the surface reaction RhCl(CO)_ads → RhCl_ads + CO_ads over Rh(211) was studied in harmonic transition-state theory on RPBE//rev-vdW-DF2, where its log10 of the rate constant of the forward reaction in s⁻¹ at 200 °C equals 10.6, its log10 of the rate constant of the forward reaction in s⁻¹ at 300 °C equals 11.1, its log10 of the rate constant of the forward reaction in s⁻¹ at 400 °C equals 11.4 and its log10 k_b (s⁻¹ per site, unit coverages) at 300 °C equals 8.8.

CH2N* dissociation to HCN* + H* at the (0001) surface of ruthenium was studied in harmonic transition-state theory on optB88-vdW//rev-vdW-DF2 (remark: the same calculation in rev-vdW-DF2 missed its lab check on barriers), where its log10 of the rate constant of the forward reaction in s⁻¹ at 200 °C equals 3.7, its log10 of the rate constant of the forward reaction in s⁻¹ at 300 °C equals 5.4, its log10 of the rate constant of the forward reaction in s⁻¹ at 400 °C equals 6.6 and its log10 k_b (s⁻¹ per site, unit coverages) at 300 °C equals 5.9.

Within harmonic transition-state theory on rev-vdW-DF2, CH3I* dissociation to CH3* + I* at the (111) surface of molybdenum (remark: this method missed its lab check on barriers) is found to have a log10 of the rate constant of the forward reaction in s⁻¹ at 200 °C of 11.6, a log10 of the rate constant of the forward reaction in s⁻¹ at 300 °C of 11.7, a log10 of the rate constant of the forward reaction in s⁻¹ at 400 °C of 11.7, a log10 k_b (s⁻¹ per site, unit coverages) at 300 °C of -6.7 and a log10 of the reactive uptake coefficient per gas-surface collision at T = 300 °C of 0.0.

the reaction IrCp(CO)2* + H* → Ir(CO)2* + CpH* on Ir(211) was studied in harmonic transition-state theory on optB88-vdW//rev-vdW-DF2 (remark: the same calculation in rev-vdW-DF2 missed its lab check on barriers; a pose with a barely broken bond is lower; the saddle is only one stage's, and another may be higher; DFT didn't follow the whole path), where its log₁₀(k_1/s⁻¹), forward step, per site with θ = 1 for each adsorbed reactant, T = 200 °C equals 2.9, its log₁₀(k_1/s⁻¹), forward step, per site with θ = 1 for each adsorbed reactant, T = 300 °C equals 4.8 and its log₁₀(k_1/s⁻¹), forward step, per site with θ = 1 for each adsorbed reactant, T = 400 °C equals 6.1.

the reaction SiICH2CHCH2* → CH2CHCH2* + SiI* on Si-terminated CoSi2(111) was studied in harmonic transition-state theory on r2SCAN+rVV10//rev-vdW-DF2 (remark: the same calculation in rev-vdW-DF2 missed its lab check on barriers), where its log10 of the rate constant of the forward reaction in s⁻¹ at 200 °C equals -0.6, its log10 of the rate constant of the forward reaction in s⁻¹ at 300 °C equals 1.9, its log10 of the rate constant of the forward reaction in s⁻¹ at 400 °C equals 3.6 and its log10 k_b (s⁻¹ per site, unit coverages) at 300 °C equals -0.2.